Simulation summary

r2SCAN + T-matrix and Boltzmann transport gives interstitial O (Oᵢ) in indium mononitride (InN) (q = +1, S = 1/2, no electron-phonon scattering, orientational average) (remark: this method missed its lab check on dopants that give free carriers; the defect's scattering is probably a little low; leaves out scattering by the defect's spin or reorientation; rough, as an atom is too loosely held to be harmonic) a threshold defect concentration (10% decrease in lattice thermal conductivity κ_lat, 300 K) of 6.2e+18 cm^-3 and a threshold defect concentration (50% decrease in lattice thermal conductivity κ_lat, 300 K) of 8.5e+19 cm^-3.
HSE06 (partly with r2SCAN force constants) + T-matrix and Boltzmann transport gives an In-on-Zn substitution (In_Zn) in zinc monoselenide (ZnSe) (q = +1, without phonon-carrier scattering) (remark: the same calculation in r2SCAN missed its lab check on dopants that give free carriers; the defect's scattering is probably a little low) a threshold defect concentration (10% decrease in lattice thermal conductivity κ_lat, 300 K) of 7.4e+19 cm^-3.
PBEsol (partly with r2SCAN force constants) + T-matrix and Boltzmann transport gives a Co-on-C substitution (Co_C) in 3C-carborundum (charge state +2, 1 unpaired electron, off-center Co, resembling a vacancy-interstitial pair, phonon-carrier scattering neglected) (remark: the same calculation in r2SCAN missed its lab check on dopants that give free carriers; the defect's scattering is probably a little low; leaves out scattering by the defect's spin or reorientation; may not be converged in the phonon mesh; from a small supercell, whose images affect the defect strongly; the force constants are rough; sensitive to a small gap between the defect's levels) a threshold defect concentration (10% decrease in lattice thermal conductivity κ_lat, 300 K) of 1.6e+18 cm^-3 and a threshold defect concentration (50% decrease in lattice thermal conductivity κ_lat, 300 K) of 2.8e+19 cm^-3.
HSE06 (partly with r2SCAN force constants) + T-matrix and Boltzmann transport gives a Nb-on-Ga substitution (Nb_Ga) in β-gallia (Ga_oct site, q = +1, 1 unpaired electron, phonon–free-carrier scattering neglected, directional average) (remark: the same calculation in r2SCAN missed its lab check on dopants that give free carriers; the defect's scattering is probably a little low; leaves out scattering by the defect's spin or reorientation) a threshold defect concentration (10% decrease in lattice thermal conductivity κ_lat, 300 K) of 1.5e+20 cm^-3.
HSE06 (partly with r2SCAN force constants) + T-matrix and Boltzmann transport gives a Zn-on-In substitution (Zn_In) in bixbyite indium sesquioxide (In(C2) site, +3 charge state, 2 unpaired electrons, without free-carrier scattering) (remark: the same calculation in r2SCAN missed its lab check on dopants that give free carriers; the defect's scattering is probably a little low; leaves out scattering by the defect's spin or reorientation; rough, as an atom is too loosely held to be harmonic) a threshold defect concentration (10% decrease in lattice thermal conductivity κ_lat, 300 K) of 1.6e+19 cm^-3 and a threshold defect concentration (50% decrease in lattice thermal conductivity κ_lat, 300 K) of 2.9e+20 cm^-3.
HSE06 (partly with r2SCAN force constants) + T-matrix and Boltzmann transport predicts that a Ta-on-Zn substitution (Ta_Zn) in IGZO (ZnInGaO₄) in R3m (ordered approximant, +3 charged defect, excl. free-carrier scattering, directional avg.) (remark: the same calculation in r2SCAN missed its lab check on dopants that give free carriers; the defect's scattering is probably a little low; the real, disordered material conducts heat much less well) has a threshold defect concentration (50% decrease in lattice thermal conductivity κ_lat, 300 K) of 3.1e+20 cm^-3.
HSE06 (partly with r2SCAN force constants) + T-matrix and Boltzmann transport predicts that an Au-on-Hf substitution (Au_Hf) in monoclinic hafnium dioxide (Au relaxed into a vacancy–Au_i-like complex with q = -3, phonon–electron scattering omitted, directional avg.) (remark: the same calculation in r2SCAN missed its lab check on dopants that give free carriers; the defect's scattering is probably a little low; the host's anharmonic force constants fit less well than usual) has a threshold defect concentration (10% decrease in lattice thermal conductivity κ_lat, 300 K) of 1.3e+19 cm^-3 and a threshold defect concentration (50% decrease in lattice thermal conductivity κ_lat, 300 K) of 2.2e+20 cm^-3.
r2SCAN + T-matrix and Boltzmann transport gives a Cl-on-Sb substitution (Cl_Sb) in gallium(III) antimonide (GaSb) (q = +2, without phonon-carrier scattering) (remark: this method missed its lab check on dopants that give free carriers; the defect's scattering is probably a little low; rough, as an atom is too loosely held to be harmonic) a threshold defect concentration (10% decrease in lattice thermal conductivity κ_lat, 300 K) of 5e+17 cm^-3 and a threshold defect concentration (50% decrease in lattice thermal conductivity κ_lat, 300 K) of 1.5e+19 cm^-3.
PBEsol (partly with r2SCAN force constants) + T-matrix and Boltzmann transport gives interstitial B in wurtzite GaN in P63mc (charge +1, no free-carrier scattering, averaged over directions) (remark: the same calculation in r2SCAN missed its lab check on dopants that give free carriers; the defect's scattering is probably a little low) a threshold defect concentration (10% decrease in lattice thermal conductivity κ_lat, 300 K) of 6.8e+18 cm^-3 and a threshold defect concentration (50% decrease in lattice thermal conductivity κ_lat, 300 K) of 9.6e+19 cm^-3.
PBEsol (partly with r2SCAN force constants) + T-matrix and Boltzmann transport predicts that a Co-on-Al substitution (Co_Al) in aluminium nitride (AlN) (charge state +1, 5 unpaired electrons, free-carrier scattering neglected, directionally averaged) (remark: the same calculation in r2SCAN missed its lab check on dopants that give free carriers; the defect's scattering is probably a little low; leaves out scattering by the defect's spin or reorientation) has a threshold defect concentration (10% decrease in lattice thermal conductivity κ_lat, 300 K) of 8.4e+18 cm^-3 and a threshold defect concentration (50% decrease in lattice thermal conductivity κ_lat, 300 K) of 1.2e+20 cm^-3.
HSE06 (partly with r2SCAN force constants) + T-matrix and Boltzmann transport predicts that interstitial N (Nᵢ) in alpha-beryllium monoxide (-1 charge state, excluding phonon scattering by free carriers, isotropic average) (remark: the same calculation in r2SCAN missed its lab check on dopants that give free carriers; the defect's scattering is probably a little low) has a threshold defect concentration (10% decrease in lattice thermal conductivity κ_lat, 300 K) of 6.2e+18 cm^-3 and a threshold defect concentration (50% decrease in lattice thermal conductivity κ_lat, 300 K) of 7e+19 cm^-3.
HSE06 (partly with r2SCAN force constants) + T-matrix and Boltzmann transport gives a La-on-B substitution (La_B) in c-boron nitride (q = +2, without phonon-carrier scattering) (remark: the same calculation in r2SCAN missed its lab check on dopants that give free carriers; the defect's scattering is probably a little low; from a small supercell, whose images affect the defect strongly) a threshold defect concentration (10% decrease in lattice thermal conductivity κ_lat, 300 K) of 1.8e+18 cm^-3 and a threshold defect concentration (50% decrease in lattice thermal conductivity κ_lat, 300 K) of 3.2e+19 cm^-3.